Calculated properties

## the gas-phase dissociative ionization e⁻ + MgPhCl → MgCl + Ph⁺ + 2 e⁻
CCSD(T)//ωB97X-D3(BJ) results
remark: not checked against measurements
thermochemical threshold at 0 K: 11.41 eV

## solid C9H27B3N6 (SMILES CN(C)B1N(C)B(N(C)C)N(C)B(N(C)C)N1C), molecular crystal, space group P-1, Z = 2 in the primitive cell
rev-vdW-DF2 results
remark: this method missed its lab check on differences between like compounds
ΔE_ZPE (gas minus crystal): -4.4 kJ/mol

## In-Ga-O in the amorphous phase (In:Ga at. ratio 2:1), O atom (bonded to 4 In; 2.93 Å from the defect) at interstitial H (charge +1; as a hydroxyl; nearest metals In at 2.5 Å, In at 2.6 Å, Ga at 2.6 Å, In at 3.0 Å and In at 3.3 Å)
r2SCAN results
remark: such values missed their lab check; a learned potential made the glass; the sign means little, as η is near 1
¹⁷O C_Q: 2.07 MHz
quadrupolar asymmetry: 0.99

## zinc-blende SiGe (F-43m), substitutional niobium on the silicon site, an ordered alloy, charge +1, atom: Si with 4 Ge at 2.41 to 2.49 Å and 1 Nb at 3.17 Å, 3.2 Å from the defect
HSE06 ΔSCF on r²SCAN geometries results
remark: such values missed their lab check; one k-point can split like atoms by about 0.3 eV; the frozen core may make Si's shifts 10 to 20% too large
Si 2p core-electron binding energy shift (ΔCEBE) relative to the pristine lattice: 0.36 eV

## reaction Ni(cyclo[CCHCHCHCH])(CH2CHCH2)* → Ni(CH2CHCH2)* + cyclo[CCHCHCHCH]* on Ni-terminated δ-Ni2Si(100) (axes b < a < c)
harmonic transition-state theory on rev-vdW-DF2 results
remark: this method missed its lab check on barriers; an adsorbate's ring lies on the surface, and has nearly left its metal
lg(k_fwd/s⁻¹) at 200 °C: 7.5
lg(k_fwd/s⁻¹) at 300 °C: 8.4
lg(k_fwd/s⁻¹) at 400 °C: 9.1

## additional F atom in a-W64B20N16, averaged over cells
r2SCAN results
remark: not checked against measurements; one hop may have a higher saddle; a cell of the glass isn't fully settled; the settled glass's own saddles weren't calculated, which makes the barrier unsure; an unconverged hop may be higher; leaves out a cell with no converged saddle; a learned potential made the glass
ZPE correction to E_perm from F2 gas: 0.02 eV

## (Li, P) co-doped layered hexagonal GaN with 4.17% Li and 4.17% P on the cation sites, layers held flat, no applied stress, one SQS realization with cell contents Ga44Li2P2N48
r²SCAN+rVV10 results
effective coordination number (ECN) of Ga: 3.6
mean bond length around Ga: 1.932 angstrom
effective coordination number (ECN) of Li: 3.5
mean bond length around Li: 1.986 angstrom
effective coordination number (ECN) of P: 3.3
mean bond length around P: 1.647 angstrom

## bare Ru(0001), band of the antisymmetric C-H stretch of CH3 bonded to Ru and Si (2 modes per cell) at the reacting site before the step SiMe3* → SiMe2* + Me* (earlier: SiMe3(NMe2) dissociates at its bond to NMe2), 1.0 nm² cell
r²SCAN+rVV10 results
remark: such values missed their lab check in r2SCAN+rVV10
intensity-weighted mean harmonic frequency: 3100 cm-1
ν_anh (Morse estimate): 2939 cm-1
ω_harm (D in place of H): 2298 cm-1

## vapor-phase oxidative addition (OA) step RhCl(PF3) + H2S → RhH(SH)Cl(PF3)
transition-state theory with Eckart tunneling on PW6B95-D3(BJ)//ωB97X-D3(BJ) results
remark: the same calculation in ωB97M-V missed its lab check on rates; in ωB97M-V at 300 °C it's limited by collisions, so only an upper bound; part of the path wasn't followed, so the barrier may be higher; needs a change of spin, so may be far slower; another path, which needs no crossing of spins, may set the rate; overstated, as the saddle lies below the reactants; may be far slower at low pressure
log10 k_HPL (singlet pathway, T = 100 °C, k in cm³/molecule/s): -9.4
log10 k_HPL (singlet pathway, T = 200 °C, k in cm³/molecule/s): -9.3
log10 k_HPL (singlet pathway, T = 300 °C, k in cm³/molecule/s): -9.3
log10 k_HPL (singlet pathway, T = 400 °C, k in cm³/molecule/s): -9.3

## titanium monosilicide (Pnma), substitutional ruthenium on the silicon site
r2SCAN results
remark: not checked against measurements
heat of solution of ruthenium (references: bulk Ru and bulk Si): 1.56 eV

## rutile GeO2 (P42/mnm), As on Ge's site next to N on O's site, charge 0, Cs symmetry, atom: the defect's N, with 1 As and 2 Ge as neighbours
r2SCAN results
Einstein wavenumber ν̃_E in the stiffest direction with the remaining atoms held fixed: 918 cm-1
middle principal Einstein frequency of the atom with the rest of the lattice held fixed: 789 cm-1
single-atom vibrational frequency in the softest direction with all other atoms frozen: 384 cm-1

## monoclinic hafnium dioxide (P21/c), defect pair of substitutional magnesium on the hafnium site and substitutional carbon on the oxygen site, charge +1, spin 1/2, on the O site with 3 Hf at a mean 2.08 Å, about C1 symmetry, nucleus: C with 2 O at 1.41 to 1.43 Å, 1 Mg at 2.16 Å and 2 Hf at 2.40 to 2.66 Å, part of the defect and with the most spin
HSE06 results
smallest-magnitude principal value of the ¹³C hyperfine tensor: 18.2 MHz
principal ¹³C hyperfine coupling constant of intermediate magnitude: 21.2 MHz
principal ¹³C hyperfine coupling constant of largest magnitude: 224 MHz
core spin-polarisation contribution to the ¹³C Fermi contact term: -76.3 MHz

## cubic diamond (carbon), defect pair of substitutional beryllium and substitutional boron, charge-state-specific ground-state geometry
HSE06 results
remark: the pair may not be bound
(-1/-2) charge transition level above the VBM at -1.5% hydrostatic volume change: 3.473 eV
(-1/-2) charge transition level above the VBM at +1.5% hydrostatic volume change: 3.468 eV
thermodynamic transition level -1/-2 above the valence band edge for -2% biaxial strain on (001), in the most stable defect orientation: 3.368 eV
thermodynamic transition level -1/-2 above the valence band edge for +2% biaxial strain on (001), in the most stable defect orientation: 3.236 eV
CTL (-1/-2) from the valence band edge at -1% strain, [110] uniaxial loading, most favourable orientation: 3.455 eV
CTL (-1/-2) from the valence band edge at +1% strain, [110] uniaxial loading, most favourable orientation: 3.430 eV

## amorphous In-Ga-Zn-O (In:Ga:Zn = 1:1:2), Zn atom (bonded to 5 O; 3.57 Å from the defect) at an O vacancy (charge +2; the missing O was bonded to 2 In and 2 Zn; nearest metals Zn at 1.8 Å, In at 2.3 Å, In at 2.3 Å, Zn at 2.8 Å and Ga at 3.3 Å)
HSE06 on r²SCAN geometries results
remark: such values missed their lab check; a learned potential made the glass
zinc-67 quadrupolar coupling C_Q: 24.2 MHz

## gallium monophosphide, defect pair of substitutional magnesium on the gallium site and substitutional magnesium on the gallium site, q = -1, S = 1/2, approximately C_2v symmetry
r²SCAN on HSE06 geometries results
remark: probably depends on the cell's size
summed spin population Σρ(Ga): 0.04 electrons
summed spin population Σρ(Mg): 0.05 electrons
summed spin population Σρ(P): 0.91 electrons

## zinc telluride (F-43m), shear plane (111), shear direction [1-10], remaining stresses zero
RPBE results
shear component of the Cauchy stress at an imposed shear strain of 21%: 2.92 GPa
shear component of the Cauchy stress at an imposed shear strain of 24.5%: 3.19 GPa
shear component of the Cauchy stress at an imposed shear strain of 28%: 3.40 GPa
shear component of the Cauchy stress at an imposed shear strain of 31.5%: 3.55 GPa
shear component of the Cauchy stress at an imposed shear strain of 35%: 3.66 GPa
shear component of the Cauchy stress at an imposed shear strain of 38.5%: 3.72 GPa